DFT results

Compound & Space group & Case & Functional & Result \\
\hline
Ba$_2$Sr$_2$InGa$_3$Al$_4$ & I4mm, tetragonal & +3% shear strain between [110] and [001] & HSE06 hybrid DFT & calculated VBM–CBM gap 0.00 eV \\
TiAs$_2$O$_6$H$_2$ & P$\bar{3}$, trigonal & on the lattice of TiAs2O6F2 & HSE06+D3(BJ) & softest optical mode frequency at q = 0 (negative if unstable) 95.64 cm-1 \\
Hf2AlN & C2/m & - & r2SCAN+SOC & density of states within about 0.4 eV of the Fermi energy 0.339 states/eV per atom \\
Ga$_3$BP$_4$ & P$\bar{4}$m2, tetragonal & - & DFT (PBEsol) & CBM effective mass 0.32 m₀ \\